NiZnC4N4 [P4_2/mcm, No. 132], external pressure of 9 GPa
functional: ωB97X
calculated bandgap: 9.9 eV

Ge5Si5C4 [R3m], at 8 GPa
functional: r²SCAN
calculated bandgap: 0.0 eV

BaSrLaNbO6 [Cm, No. 8]
functional: r²SCAN
calculated bandgap: 3.7 eV

HfAsO4F [C2/m]
functional: HSE06
calculated bandgap: 6.7 eV